DFT results

compound; symmetry; case; functional; remark; result
gas-phase ion-pair formation e⁻ + Ti(OEt)2 → Ti(OEt)⁺ + OEt⁻ + e⁻; -; -; ωB97M-V//ωB97X-D3(BJ); not checked against measurements; thermochemical threshold energy at 0 K 9.28 eV
Ir; Fm-3m; free-standing 1.77 nm thick (110) film, 13 atomic layers, 300 K, current along [1-10]; RPBE on rescaled r2SCAN geometries; not checked against measurements; "ballistic conductance per width 33.7 G₀/nm; ballistic conductance per cross-sectional area 1.46 ×10¹⁵ S/m²; ratio to the bulk's ballistic conductance per area 0.732; ratio to the bulk's conductivity (at the same constant relaxation time) 0.556"
missing O atom near the interface of amorphous SiO2 with amorphous InGaZnO4; -; 5.5 Å into the amorphous SiO2 from interface 1, total charge 0, reaction: Si-Si + H2 → Si-H + H-Si; r2SCAN+rVV10; "one path at one site in one model; may include a change elsewhere in the stack; not checked against measurements"; "forward barrier 2.22 eV; reverse barrier 2.66 eV; reaction energy (final less initial state) -0.44 eV"
fcc Cu(111) / D513 Cu2Al3(11-20) junction; -; bottom-to-top order, 20:3 surface-cell match, maximum strain 1.6%, 13° twist between close-packed rows of successive crystals; RPBE; "the same calculation in r2SCAN missed its lab check; an idealized interface"; work of adhesion (between the lower Cu and the upper Cu2Al3) 1.89 J/m²
gas-phase dissociation HfCl3(OEt)⁻ → HfCl3 + OEt⁻; -; -; ωB97M-V//ωB97X-D3(BJ); not checked against measurements; dissociation energy at 0 K 4.41 eV
isolated Mo adatom on Mo(110) with in-surface Cr at a concentration of 1/4 ML; -; -; transition-state theory on PBEsol; "not checked against measurements; the added element's arrangement is assumed"; "rate per path of hopping in the easiest direction (25 °C) 7.1e-08 s⁻¹; rate per path of hopping in the easiest direction (100 °C) 0.00058 s⁻¹; rate per path of hopping in the easiest direction (250 °C) 17 s⁻¹; rate per path of hopping in the easiest direction (400 °C) 4900 s⁻¹"
dissociation of adsorbed CH3OH into CH3O* and H* on Si-terminated C54 TiSi2(111); -; -; optB88-vdW//rev-vdW-DF2; not checked against measurements; reaction energy (each species adsorbed separately) -0.85 eV
gaseous B(allyl)Me2⁻; -; doublet, anion of: (allyl)dimethylborane; ωB97X-D3(BJ); the ion is at best metastable; "shortest B-C distance (center to ligand) 1.637 Å; longest B-C distance (center to ligand) 2.121 Å; C-B-C angle 112 degrees; smallest C-B-allyl angle 115 degrees; largest C-B-allyl angle 133 degrees"
amorphous-phase In2O3; -; "In atom (neighbours O at 2.09, 2.11, 2.18, 2.26 and 2.47 Å; H at 1.83 Å; nearest metal In at 3.09 Å; 1.83 Å from the defect) at an O vacancy holding two H (charge 0; as two H on metals; the missing O was bonded to 4 In; nearest metals In at 1.8 Å, In at 2.4 Å, In at 2.5 Å, In at 3.1 Å and In at 3.7 Å)"; DFT-r2SCAN; "not checked against measurements; a learned potential made the glass; with the core hole its sign may differ"; "initial-state In 1s binding-energy shift (relative to its element's mean in the defect-free film) 0.09 eV; initial-state In 1s binding-energy shift (relative to the same atom without the defect) -0.18 eV"
t-ZrO2:Sb (P42/nmc) with 18.8% Sb on the cation sublattice and 4.69% charge-compensating V_O on the O sublattice; -; cell and ions relaxed to zero stress, single Zr26Sb6O61 SQS cell; DFT-HSE06; "not checked against measurements; the tetragonal cell is distorted, and is tetragonal only on average"; "shortest edge of the pseudocubic cell 5.142 Å; middle edge of the pseudocubic cell 5.146 Å; longest edge of the pseudocubic cell 5.246 Å"
monoclinic HfO2; P21/c; osmium substituting for hafnium, net magnetization 2 μB (q = 0), 1 μB (q = -1); DFT-r2SCAN; such values missed their lab check; "relaxation energy (charge 0, from the geometry of charge -1) 0.78 eV; Huang Rhys factor (charge 0, from the geometry of charge -1) 15; effective phonon energy (charge 0, along the 0/-1 configuration coordinate) 43 meV; relaxation energy (charge -1, from the geometry of charge 0) 0.77 eV; Huang Rhys factor (charge -1, from the geometry of charge 0) 15; effective phonon energy (charge -1, along the 0/-1 configuration coordinate) 42 meV"
one Fe atom on free-standing monolayer 1T-PtSe2 with one Se vacancy in the upper face; -; -; HSE06+rVV10 on r2SCAN+rVV10 geometries; "not checked against measurements; an electronic state is unsure; from below, a trap on the path costs more to leave; assumes that the spin changes freely; leaving the opening costs more"; "barrier to pass through the sheet from where it lands (from above) 1.88 eV; barrier to pass through the sheet from where it lands (from below) 0.78 eV"